Q: What does LAK give for BaMg2LaFe (space group P4/mmm) (+1% biaxial strain in the (001) plane)?
A: The DOS near EF (about ±0.2 eV) is 0.801 states/eV per atom.

Task: estimate the GFN1-xTB (tight binding) result for GeC (space group P3m1) ((0001)-plane biaxial strain: -2%) (remark: doubtful: it relaxed to a cell whose proportions differ from the given one's by over 8%).
Answer: DOS near EF (about ±0.2 eV) 0.206 states/eV per atom, E_strain 12.78 meV atom⁻¹ and mean in-plane normal stress in the tension-positive convention -7.987 GPa

Q: What does DFT-PBEsol give for Mo2SnSi (space group R3m)?
A: The DOS near EF (about ±0.2 eV) is 0.805 states/eV per atom and the Fermi velocity averaged over the Fermi surface is 3.437 10⁵ m/s.

Q: What does MGGAC give for Ca2HfNb3Ir4 (space group C222) (at 4 GPa)?
A: The DOS near EF (about ±0.2 eV) is 0.357 states/eV per atom.